First-principles data

| Crystal | Symmetry | System | Theory | Maximum distance from As to its first-shell neighbors [Å] | Average Poisson strain [%] |
|---|---|---|---|---|---|
| InAlPAs | Pmm2 | -1.5% uniaxial strain along [001] | HSE06 hybrid DFT | 2.603 | 0.512 |